First-principles data

one As-for-Al substitution 2.9 Å deep in NiAl(100) with Al termination by BEEF-vdW on rescaled rev-vdW-DF2 geometries (remark: the same calculation in rev-vdW-DF2 missed its lab check on pure metals; reference state: run without spin, though it may be magnetic) => segregation energy E_seg with respect to the same type of site at a depth of 5.7 Å (negative if this site is favoured) -0.03 eV
Nb (Im-3m), Pt substituting for Nb at the unstable stacking fault for 1/2[1-11] slip on (110) by r2SCAN (remark: not checked against measurements) => segregation energy at the site closest to the fault plane (negative = bound) 0.276 eV, minimum segregation energy among sites near the fault, negative if attractive 0.049 eV, Δγ per 1% of sites (dilute random solution estimate) 21.8 mJ/m²
Os (P6_3/mmc), osmium vacancy at the (0001) I2 stacking fault by RPBE on r2SCAN geometries (remark: not checked against measurements; the reference site may not be converged) => segregation energy at the site closest to the fault plane (negative = bound) -0.302 eV
Pd in place of one Co atom 0.9 Å below the Co/Si-terminated CoSi(100) surface by rev-vdW-DF2 (remark: this method missed its lab check on pure metals) => segregation energy E_seg with respect to the same type of site at a depth of 4.3 Å (negative if this site is favoured) -0.64 eV
Sn substituting for one Si atom at a depth of 2.1 Å in Sc-terminated ScSi(010), lattice parameters c < a < b by rev-vdW-DF2 (remark: this method missed its lab check on pure metals; reference state: run without spin, though it may be magnetic) => segregation energy E_seg with respect to the same type of site at a depth of 5.4 Å (negative if this site is favoured) -0.07 eV
Pt (Fm-3m), substitutional Rh on the Pt site at the (111) intrinsic stacking fault by r2SCAN (remark: not checked against measurements; this method probably overstates the magnetism) => segregation energy at the site closest to the fault plane (negative = bound) 0.018 eV, minimum segregation energy among sites near the fault, negative if attractive -0.019 eV
Au (Fm-3m), substitutional S on the Au site at the (111) intrinsic stacking fault by r2SCAN (VASP) (remark: not checked against measurements; a lower structure may be missing) => segregation energy at the site closest to the fault plane (negative = bound) -0.128 eV
Re (P63/mmc), Bi on Re's site at the I2 stacking fault on (0001) by r2SCAN (remark: not checked against measurements; the reference site may not be converged) => segregation energy at the site closest to the fault plane (negative = bound) -0.139 eV
Ti in place of one N atom 2.1 Å below the TiN(100) surface, Ti relaxes off the site by BEEF-vdW on rescaled rev-vdW-DF2 geometries (remark: the same calculation in rev-vdW-DF2 missed its lab check on pure metals; metastable, as a structure with a displaced host atom lies over 1 eV lower; reference state: run without spin, though it may be magnetic) => segregation energy E_seg with respect to the same type of site at a depth of 4.3 Å (negative if this site is favoured) 0.34 eV
HfN (Fm-3m), Mg on Hf's site at the coherent twin boundary through the cations on (111) by r2SCAN (remark: not checked against measurements) => segregation energy at the site closest to the fault plane (negative = bound) 1.191 eV, minimum segregation energy among sites near the fault, negative if attractive -0.035 eV, Δγ per 1% of sites (dilute random solution estimate) 18.2 mJ/m²
ZrN (Fm-3m), Ti replacing Zr at the metal-centered coherent twin boundary (cations on the twin plane), (111), by RPBE on r2SCAN geometries (remark: not checked against measurements) => segregation energy at the site closest to the fault plane (negative = bound) 0.243 eV, minimum segregation energy among sites near the fault, negative if attractive 0.044 eV
BAs (F-43m), titanium on a boron site at a coherent twin boundary (CTB) on (111), rotation-type twin, total supercell charge +1 by r2SCAN (VASP) (remark: not checked against measurements; uncertain by about 0.005 eV from the potential step across the fault) => dopant segregation energy at the site closest to the fault plane, taken from the side of the polar fault with the lower dopant energy, negative values meaning segregation is favored 0.139 eV, minimum segregation energy over sites near the planar fault, for the side of the polar fault on which the defect has the lower energy, negative if bound to the fault -0.282 eV
Al (Fm-3m), He interstitial at the (111) coherent twin boundary by RPBE on rescaled r2SCAN geometries (VASP) (remark: not checked against measurements) => segregation energy for the most stable site in the planar fault, with negative values meaning binding -0.210 eV
RuAl (Pm-3m), W_Ru at the (110) APB, R = 1/2[1-11], after in-plane sliding away from the ideal structure by RPBE on r2SCAN geometries (remark: not checked against measurements; the reference site may not be converged) => segregation energy at the site closest to the fault plane (negative = bound) -0.321 eV
Si (Fd-3m), bismuth on a silicon site at a coherent twin boundary (CTB) on (111), q = 0, including its carrier, as in heavily doped material by PBEsol on rescaled r2SCAN geometries (VASP) (remark: not checked against measurements) => segregation energy at the site closest to the fault plane (negative = bound) -0.052 eV, segregation energy to the near-fault site favored by r2SCAN, though not by this method, with negative values indicating binding -0.045 eV
Sc in place of one Ni atom in the top plane of the Ni-terminated δ-Ni2Si(100) surface, axes b < a < c by BEEF-vdW on rescaled rev-vdW-DF2 geometries (remark: the same calculation in rev-vdW-DF2 missed its lab check on pure metals) => segregation energy E_seg with respect to the same type of site at a depth of 4.4 Å (negative if this site is favoured) -1.07 eV
SiC (P6_3mc), Li occupying an interstitial site at a (3,1)-type single Shockley fault lying in the (0001) plane, 4H polytype, Zhdanov notation read towards the Si face, charge state +1 by HSE06 on r2SCAN geometries (VASP) (remark: not checked against measurements; uncertain by about 0.005 eV from the potential step across the fault) => E_seg to the most favorable site near the polar fault's center, referenced to the side where the guest is lower in energy (negative = binding) 0.014 eV
Ta on one N site 2.4 Å below the N-terminated ε-TaN(10-11) surface, off-site relaxation of Ta by r2SCAN+rVV10 on rescaled rev-vdW-DF2 geometries (remark: the same calculation in rev-vdW-DF2 missed its lab check on pure metals; metastable, as a structure with a displaced host atom lies over 1 eV lower; reference state: metastable, as a structure with a displaced host atom lies over 1 eV lower) => segregation energy E_seg with respect to the same type of site at a depth of 4.8 Å (negative if this site is favoured) -2.16 eV
Hf (P63/mmc), Ag on Hf's site at the I2 stacking fault on (0001) by PBEsol on r2SCAN geometries (remark: not checked against measurements) => segregation energy at the site closest to the fault plane (negative = bound) -0.206 eV